## HfTiZrSn (P4mm), in the HfTiNbSn lattice
r2SCAN results
resistivity times mean free path, ρλ (in the basal plane): 9.186 10⁻¹⁶ Ω m²
resistivity times mean free path, ρλ (along c): 18.96 10⁻¹⁶ Ω m²

## LiMgGaO$_{3}$ (Imm2)
HSE06 results
lattice constant a: 2.921 Å
lattice constant b: 4.073 Å
lattice constant c: 8.885 Å
density: 4.680 g/cm³
mean distance to the nearest neighbour: 2.016 Å
mean distance from Ga to its 6 nearest neighbours: 2.010 Å

## CaMgPO$_{4}$F (C2/c), sheared by +3.38% between the [100] and [010] axes
revM11 results
calculated smallest direct gap: 13.56 eV

## TaRuAl (I4mm)
PBEsol results
formation energy: -0.4 eV per atom

## Cu2SnSSe2 (Cmc21)
HSE06 results
calculated band gap: 0.6 eV

## MnHfSb$_{2}$ (P$\bar{3}$m1)
r2SCAN results
lattice constant a: 4.079 Å
lattice constant c: 6.501 Å
density: 8.455 g/cm³
mean distance to the nearest neighbour: 2.837 Å
mean distance from Mn to its 6 nearest neighbours: 2.812 Å

## WVO4 (Imm2)
PBEsol results
lowest optical phonon at the zone centre (negative if imaginary): 66.02 cm⁻¹

## LiCaScF$_{6}$ (P3)
HSE06 results
elastic constant C33: 125.4 GPa
elastic constant C44: 54.95 GPa
Poisson's ratio (Hill average): 0.306
longitudinal speed of sound in a polycrystal: 6.323 km/s
transverse speed of sound in a polycrystal: 3.344 km/s
elastic Debye temperature: 505.1 K

## Ti$_{4}$NbCo (P4/mmm)
r2SCAN results
lattice constant a: 2.969 Å
lattice constant c: 10.91 Å
density: 5.929 g/cm³
mean distance to the nearest neighbour: 2.721 Å
shortest distance from Nb to its first shell of neighbours: 2.953 Å
longest distance from Nb to its first shell of neighbours: 2.969 Å

## HfGeO$_{4}$ (I4$_{1}$/amd)
LDA results
hole mass (harmonic mean over directions): 2.339 m_e
shear modulus (Hill average): 93.96 GPa
Young's modulus (Hill average): 247.9 GPa
elastic constant C11: 405.7 GPa
elastic constant C12: 87.78 GPa
elastic constant C13: 152.3 GPa

## LaScSe$_{2}$ (R$\bar{3}$m)
r2SCAN results
calculated band gap: 0.0 eV

## WNb$_{2}$ (P$\bar{1}$), in the WMo$_{2}$ lattice
PBEsol results
density of states within about 0.2 eV of the Fermi level: 0.763 states/eV per atom

## Hf3Te2 (I4/mmm), +4.5% uniaxial strain along [100], other dimensions held
rVV10 results
remark: without LO-TO splitting
highest zone-center phonon: 166 cm⁻¹

## CsRbK$_{2}$Se$_{2}$ (P4mm)
r2SCAN results
formation energy: -1.3 eV per atom

## W (Im-3m), +2.25% uniaxial strain along [110]
OFR2 results
calculated band gap: 0.0 eV
lab value: unstrained W (Im-3m): band gap 0 eV (a metal, no gap)

## LaAuO$_{2}$ (R$\bar{3}$m), at 12 GPa
HSE06 results
calculated band gap: 3.6 eV